DFT results

[ωB97M-V//ωB97X-D3(BJ)] gaseous MnCp(CO)(NH3), name: ammine(carbonyl)(cyclopentadienyl)manganese (remark: a ground state's spin is unsure): ground-state spin multiplicity (2S + 1) = 3
[ωB97M-V//ωB97X-D3(BJ)] gaseous Cu(thd)2⁻, anion of: bis(2,2,6,6-tetramethyl-3,5-heptanedionato)copper: ground-state spin multiplicity (2S + 1) = 1
[ωB97M-V//ωB97X-D3(BJ)] gaseous Zr(CH3NCH2)(N(CH3)2)3: spin multiplicity of the ground state = 2
[ωB97M-V//ωB97X-D3(BJ)] gaseous Ru(CO)(tBu-dad)⁺, rearranged, cation of: carbonyl(1,4-di-tert-butyl-1,4-diazabutadiene)ruthenium: ground-state spin multiplicity (2S + 1) = 2
[ωB97M-V//ωB97X-D3(BJ)] gaseous Mo(NHSi(NH2)3)(N(CH3)2)3 (remark: a ground state's spin is unsure): spin multiplicity of the ground state = 1
[ωB97M-V//ωB97X-D3(BJ)] gaseous W(CH3S)Br4: spin multiplicity of the ground state = 2
[ωB97M-V//ωB97X-D3(BJ)] gaseous Re(HCOO)Cl4: spin multiplicity of the ground state = 3
[ωB97M-V//ωB97X-D3(BJ)] gaseous Co(tBu-dad)2⁻, anion of: bis(1,4-di-tert-butyl-1,4-diazabutadiene)cobalt (remark: spin-contaminated): ground-state spin multiplicity (2S + 1) = 3
[ωB97M-V//ωB97X-D3(BJ)] gaseous MnCp(CO)(CNMe)⁻, anion of: carbonyl(cyclopentadienyl)(methyl isocyanide)manganese (remark: spin-contaminated): ground-state spin multiplicity (2S + 1) = 2
[ωB97M-V//ωB97X-D3(BJ)] gaseous Ru(Me-amd)2(NH2)2(CO), Me-amd: N,N'-dimethylacetamidinate (remark: a species has a lower, rearranged form): spin multiplicity of the ground state = 1
[ωB97M-V//ωB97X-D3(BJ)] gaseous Fe(CO)3(PF3), name: tricarbonyl(trifluorophosphine)iron (remark: a ground state's spin is unsure): ground-state spin multiplicity (2S + 1) = 3
[ωB97M-V//ωB97X-D3(BJ)] gaseous MnCp(C2H4)(CO)2⁻, in loosely held pieces, anion of: dicarbonyl(cyclopentadienyl)(ethylene)manganese: ground-state spin multiplicity (2S + 1) = 2
[ωB97M-V//ωB97X-D3(BJ)] gaseous MoH2Cl3: spin multiplicity of the ground state = 2